{"formula": "a-SiO2 (4.1 OH/nm²)", "case": "reaction O-H* + Cu(dmap)2 → O-Cu(dmap)* + Hdmap (Cu(dmap)2 = bis(1-dimethylamino-2-propoxo)copper), 1.45 nm² slab cell, gas phase at 10 Pa", "xc": "transition-state theory on rev-vdW-DF2//r²SCAN+rVV10", "remark": "this method missed its lab check on sticking probabilities; no saddle was found; one patch of a glass that a learned potential made; the slab has a lower form", "log10 of the fraction of impinging molecules that react at 250 °C": 0.0}
{"formula": "pristine (100) surface of TiN", "case": "reaction [C4H7O2]* + MoCl5 → Cl* + [C4H7O2]MoCl4* at a full inhibitor layer of butanoic acid (bound by nPrCOOH → C4H7O2* + ½ H2; 5.6 per nm²), 1.78 nm² slab cell, gas phase at 10 Pa", "xc": "transition-state theory on r²SCAN+rVV10", "remark": "not checked against measurements; each molecule is taken to wait as the bound ion; from a constrained structure, not a true saddle; with estimated vibrations", "log10 of the fraction of impinging molecules that react at 400 °C": -19.8}